{"compound": "germanium (Ge)", "space_group": "Fd3̄m, cubic", "system": "biaxial tension, ε_xx = ε_yy, σ_zz = 0, z ⊥ (100)", "method": "DFT (PBEsol)", "remark": "not checked against measurements", "ideal biaxial strength (first peak of the true stress) [GPa]": 8.37, "engineering biaxial strain at the peak stress [%]": 15.3}
{"compound": "titanium disilicide (TiSi₂)", "space_group": "Fddd, orthorhombic", "system": "C54 structure, axes b < a < c, in biaxial tension in (100), equal strains in the plane, free along its normal", "method": "DFT (r2SCAN)", "remark": "not checked against measurements; in r2SCAN an instability sets in before the peak", "ideal biaxial strength (first peak of the true stress) [GPa]": 27.0, "engineering biaxial strain at the peak stress [%]": 12, "ratio of the ideal strength to the biaxial modulus": 0.058}